Computed values

HISS + one-dimensional multiphonon theory with HSE06 coupling gives C on O's site in monoclinic HfO2 (P21/c) (on the O site with 4 Hf neighbours at a mean 2.20 Å, net spin 1 μB at charge +1 and 0 μB at charge 0, in a metastable form at charge +1) (remark: one charge is never the lowest (negative U); other routes probably dominate; depends on where the coupling is taken; such values missed their lab check badly, and real capture can be far faster) a direct MPE electron capture cross section at 300 K (initial charge +1) of 1.2e-20 cm².